First-principles data

The reaction SiH3CH3(g) → SiH2CH3* + H* (dissociative adsorption; SiH2CH3 goes to the P atom and H to the Si atom) at the two atoms of one dimer (bare Si and bare P) on 2×1 reconstruction of the clean Si(001) surface (2.36 nm² surface cell) was studied in transition-state theory on RPBE//r²SCAN+rVV10 (remark: r2SCAN+rVV10 missed its lab check on barriers), where its log10 of the rate in s⁻¹ per unoccupied site for gas-phase reactant at 1 Torr crossing the barrier at 400 °C equals -2.9, its log10 of the rate in s⁻¹ per unoccupied site for gas-phase reactant at 1 Torr crossing the barrier at 600 °C equals -1.8, its log10 of the rate in s⁻¹ per unoccupied site for gas-phase reactant at 1 Torr crossing the barrier at 800 °C equals -1.1 and its log10 of the rate in s⁻¹ per unoccupied site for gas-phase reactant at 1 Torr crossing the barrier at 1000 °C equals -0.6. Within HSE06 on r²SCAN geometries, an In atom (bonded to 6 O; 3.54 Å from the defect) at an O vacancy holding one H (charge +1; as H on metal; the missing O was bonded to 1 In and 2 Ga; nearest metals Ga at 1.9 Å, Ga at 1.9 Å, In at 2.7 Å, Zn at 3.4 Å and In at 3.5 Å) in amorphous In-Ga-Zn oxide (In:Ga:Zn = 1:3:2) (remark: such values missed their lab check, which had only other elements; a learned potential made the glass) is found to have a ¹¹⁵In quadrupole coupling C_Q (eQV_zz/h) of 99 MHz. Within ωB97M-V/SMD//B3LYP-D4, the first intermediate in the aqueous cleavage of the Si-O bond of SiF3-OSiH3 (a cluster model of SiO2) by OH⁻ with N(CH3)4⁺ (3 further explicit waters, etchant at 1 mol/L, its parts already together, associative path; at this point: adduct) is found to have a Wiberg index of the scissile Si–O bond to the leaving group of 0.64, an IAO partial charge of the central Si of 1.98 e and an intrinsic atomic orbital (IAO) charge of the departing oxygen of -1.01 e. Within HSEsol, an In vacancy defect neighboring Hf incorporated on the In sublattice in GaInO4Zn in P2/m (ordered cations, ground-state configuration in each charge state) (remark: not checked against measurements) is found to have a relaxation volume for q = -1, E_F at the VBM of 0.5 Å³ and a charge-state -1 relaxation volume, Fermi level pinned to the conduction band edge of -3.1 Å³. Within RPBE, diffusion of F in bulk bcc W (remark: the same calculation in r2SCAN missed its lab check) is found to have a migration barrier of the interstitial F of 0.33 eV. a single gas-phase pair of neutral In and Ir atoms (ΔE = E_pair − ΣE_atom, lowest electronic state identified) was studied in scalar-relativistic CCSD(T) (remark: not checked against measurements; lacks spin-orbit coupling, which matters here), where its interaction energy ΔE_int at 1.8 Å equals 6.735 eV, its interaction energy ΔE_int at 2 Å equals 0.626 eV, its interaction energy ΔE_int at 2.2 Å equals -1.692 eV and its interaction energy ΔE_int at 2.4 Å equals -2.467 eV. Within HSE06-D3//r²SCAN+rVV10, atomic Cl adsorbed on hydroxylated wurtzite ZnO(10-10), with 3.0 terminal OH, 3.0 bridging OH and 3.0 H2O per nm² (coverage 0.75 per nm²) (remark: not checked against measurements) is found to have an adsorption energy (negative if bound) of -0.96 eV and a binding energy relative to ½ Cl2 (negative = more stable than ½ Cl2) of 0.36 eV. The reaction BH3(g) → BH2* + H* (dissociative adsorption) at two neighbouring rebonded atoms at a step's foot (bare Si and bare Si) on otherwise hydrogen-terminated Si(001) 2x1 surface with rebonded SB-type steps (4.73 nm² surface cell) was studied in HSE06-D3(BJ)//r²SCAN+rVV10 (remark: not checked against measurements), where its reaction energy ΔE, separated reactants → product equals -2.45 eV. Within CCSD(T)//PBE0-D3(BJ), the gas-phase reaction [Zn(iPr)2]2 → 2 Zn(iPr)2 (remark: not checked against measurements; the dimer is a loose pair) is found to have a reaction enthalpy for dissociation at 298 K of 42.2 kJ/mol. An O vacancy defect neighboring Sn incorporated on the Si sublattice in α-quartz O2Si in P3221 (total magnetic moment 0 μB for q = +2 and 1 μB for q = +1) was studied in DD-r²SCAN (remark: it has rearranged away from the named sites; one charge is never the lowest (negative U); an unsure charge correction; such values missed their lab check), where its vertical emission energy for radiative electron capture at charge state +2 equals 3.68 eV, its optical ionization energy (vertical) for electron detrapping from charge +1 equals 9.21 eV, its E_em for hole capture at q = +1 (vertical, if radiative) equals 1.37 eV and its vertical photoionisation energy for hole release from charge state +2 equals 6.90 eV. Within PBEsol (partly with r²SCAN force constants) + T-matrix and Boltzmann transport, Nb incorporated on the C sublattice in 4H-CSi in P63mc (4H structure, Nb displaced from the quasi-cubic C site on relaxation, defect charge +2, 1 unpaired spin, no electron-phonon scattering, orientational average) (remark: the same calculation in r2SCAN missed its lab check on dopants that give free carriers; the defect's scattering is probably a little low; leaves out scattering by the defect's spin or reorientation; from a small supercell, whose images affect the defect strongly) is found to have a number density of defects degrading the 300 K lattice thermal conductivity by 10% of 1.1e+18 per cm³ and a number density of defects degrading the 300 K lattice thermal conductivity by 50% of 2.3e+19 per cm³. Within ωB97M-V without VV10//ωB97X-D3(BJ), gaseous Ta(O)Me (name: methyloxotantalum) (remark: spin-contaminated) is found to have a net dipole moment of 3.28 D. Within ωB97M-V/SMD//B3LYP-D4 with 12 explicit outer waters, aqueous-phase [Ta(C3H6NO3)(OH)4] (octahedral, singlet, ligand bound by 1 alcohol O and 1 carboxyl O, protonated at amine N; ligand, in any protonation state: L-serinate) is found to have a total outer-water charge (IAO) of -0.01 e. Si substituting for Ti at the asymmetric 82° grain boundary (-1 3 -2)/(-1 0 1) in C54 TiSi2 (lowest arrangement found, 4.97 antisite atoms per nm², with a the shortest axis and c the longest) was studied in RPBE (remark: not checked against measurements), where its per-antisite average segregation energy relative to a bulk TiSi2 substitutional site (negative values favour segregation) equals -1.66 eV. Within r²SCAN, a Zn atom (bonded to 4 O; 4.00 Å from the defect) (the higher in coupling of 2 such) at an O vacancy holding one H (charge -1; as H on metal; the missing O was bonded to 1 Ga and 3 Zn; nearest metals Zn at 1.4 Å, Zn at 1.9 Å, Zn at 2.0 Å, Ga at 2.3 Å and Zn at 3.3 Å) in a-GaZnO (Ga:Zn = 1:5) (remark: such values missed their lab check; a learned potential made the glass; it may ionize in a larger cell; metals trap two of the electrons, and in HSE06 such forms are almost never as stable as charge +1) is found to have a ⁶⁷Zn quadrupole coupling constant (C_Q) of 27.0 MHz and an electric field gradient asymmetry parameter of 0.44. Within r²SCAN+rVV10//rev-vdW-DF2, the elementary step N2H4* + O* → NH2NH* + OH* on Mo(321) (remark: the same calculation in rev-vdW-DF2 missed its lab check; the barrier may be too low, as DFT didn't follow the whole path) is found to have an activation barrier with respect to the separately adsorbed reactants of 0.51 eV.